Within RPA@r2SCAN, delafossite CuAlO2 [R-3m] is found to have a formation energy of -2.38 eV per atom.

RbNa2BN2 [I4/mmm] was studied in HSE06 hybrid DFT, where its theoretical smallest direct gap equals 3.664 eV.

Within r2SCAN meta-GGA, GaPOS3 [P1] is found to have a formation energy of -0.94 eV per atom.

CdZn4S2Te3 [R3m] was studied in HSE06 hybrid DFT, where its theoretical smallest direct gap equals 1.333 eV.